{"formula": "ScCu4In", "sg": "F-43m", "xc": "r²SCAN", "occupation n_3d per Sc atom": 1.9, "scandium 3d band centre (filled states only, Fermi level at zero) [eV]": -2.52, "occupation n_3d per Cu atom": 9.7, "copper 3d band centre (filled states only, Fermi level at zero) [eV]": -3.25, "occupation n_5s per In atom": 1.2, "indium 5s band centre (filled states only, Fermi level at zero) [eV]": -6.43}
{"formula": "Y12Co6Te", "sg": "Im-3", "xc": "r²SCAN", "occupation n_4d per Y atom": 2.1, "yttrium 4d band centre (filled states only, Fermi level at zero) [eV]": -1.55, "occupation n_3d per Co atom": 7.9, "cobalt 3d band centre (filled states only, Fermi level at zero) [eV]": -1.82, "occupation n_5s per Te atom": 1.7, "tellurium 5s band centre (filled states only, Fermi level at zero) [eV]": -12.55}
{"formula": "BaZn3Ga2", "sg": "C2/m", "xc": "r²SCAN", "occupation n_4p per Ga atom": 3.3, "gallium 4p band centre (filled states only, Fermi level at zero) [eV]": -2.55}
{"formula": "BaSrRhZn", "sg": "R3m", "xc": "r²SCAN+rVV10", "occupation n_5p per Ba atom": 6.0, "barium 5p band centre (filled states only, Fermi level at zero) [eV]": -14.08, "occupation n_4d per Rh atom": 9.0, "rhodium 4d band centre (filled states only, Fermi level at zero) [eV]": -1.93, "occupation n_3d per Zn atom": 10, "zinc 3d band centre (filled states only, Fermi level at zero) [eV]": -7.24}
{"formula": "Ca6MgGa5", "sg": "Cmmm", "xc": "r²SCAN", "occupation n_4s per Ga atom": 1.6, "gallium 4s band centre (filled states only, Fermi level at zero) [eV]": -5.79, "occupation n_4p per Ga atom": 2.9, "gallium 4p band centre (filled states only, Fermi level at zero) [eV]": -1.37}
{"formula": "Mg2PdZn5", "sg": "I4/mmm", "xc": "r²SCAN", "occupation n_4d per Pd atom": 9.6, "palladium 4d band centre (filled states only, Fermi level at zero) [eV]": -3.49, "occupation n_3d per Zn atom": 10, "zinc 3d band centre (filled states only, Fermi level at zero) [eV]": -7.81}
{"formula": "C10H7NO2", "sg": "P-1", "xc": "r²SCAN+rVV10", "occupation n_2p per N atom": 3.5, "occupied N 2p band center relative to the valence band maximum [eV]": -4.19}
{"formula": "C18H10N4O4Zn", "sg": "P-1", "xc": "r²SCAN+rVV10", "occupation n_2p per N atom": 3.6, "occupied N 2p band center relative to the valence band maximum [eV]": -4.24, "occupation n_1s per H atom": 0.7, "occupied H 1s band center relative to the valence band maximum [eV]": -5.84}
{"formula": "RaLa2PdO5", "sg": "P4/mbm", "xc": "r²SCAN", "occupation n_2p per O atom": 4.9, "occupied O 2p band center relative to the valence band maximum [eV]": -2.23}
{"formula": "C3N3Cl3", "sg": "C2/c", "xc": "r²SCAN+rVV10", "occupation n_2p per C atom": 1.9, "occupied C 2p band center relative to the valence band maximum [eV]": -5.45, "occupation n_2p per N atom": 3.7, "occupied N 2p band center relative to the valence band maximum [eV]": -3.32, "occupation n_3p per Cl atom": 5.0, "occupied Cl 3p band center relative to the valence band maximum [eV]": -2.02}
{"formula": "NaGaWO5", "sg": "C2/c", "xc": "r²SCAN", "occupation n_2p per O atom": 4.9, "occupied O 2p band center relative to the valence band maximum [eV]": -2.20}
{"formula": "YSc2Cu", "sg": "Pnma", "xc": "r²SCAN", "occupation n_4d per Y atom": 2.3, "yttrium 4d band centre (filled states only, Fermi level at zero) [eV]": -1.26, "occupation n_3d per Sc atom": 1.8, "scandium 3d band centre (filled states only, Fermi level at zero) [eV]": -1.03, "occupation n_3d per Cu atom": 9.6, "copper 3d band centre (filled states only, Fermi level at zero) [eV]": -3.48}
{"formula": "Ba2AgGa3Al4", "sg": "P-4m2", "xc": "r²SCAN", "occupation n_5p per Ba atom": 5.9, "barium 5p band centre (filled states only, Fermi level at zero) [eV]": -13.42, "occupation n_4d per Ag atom": 9.8, "silver 4d band centre (filled states only, Fermi level at zero) [eV]": -5.30, "occupation n_4s per Ga atom": 1.1, "gallium 4s band centre (filled states only, Fermi level at zero) [eV]": -6.50}
{"formula": "La2Pd3AgAs4", "sg": "P-4m2", "xc": "r²SCAN", "occupation n_4d per Ag atom": 9.7, "silver 4d band centre (filled states only, Fermi level at zero) [eV]": -5.37, "occupation n_4s per As atom": 1.6, "arsenic 4s band centre (filled states only, Fermi level at zero) [eV]": -11.51, "occupation n_4p per As atom": 3.6, "arsenic 4p band centre (filled states only, Fermi level at zero) [eV]": -3.78}
{"formula": "Zr5Ru6Al", "sg": "Immm", "xc": "r²SCAN", "occupation n_4d per Zr atom": 2.9, "zirconium 4d band centre (filled states only, Fermi level at zero) [eV]": -2.79, "occupation n_4d per Ru atom": 7.4, "ruthenium 4d band centre (filled states only, Fermi level at zero) [eV]": -2.49, "occupation n_3p per Al atom": 2.2, "aluminum 3p band centre (filled states only, Fermi level at zero) [eV]": -3.29}
{"formula": "BaYCoMnO5", "sg": "Cm", "xc": "r²SCAN+U", "occupation n_3d per Mn atom": 5.0, "manganese 3d band centre (filled states only, Fermi level at zero) [eV]": -4.07, "occupation n_2p per O atom": 5.1, "oxygen 2p band centre (filled states only, Fermi level at zero) [eV]": -3.63}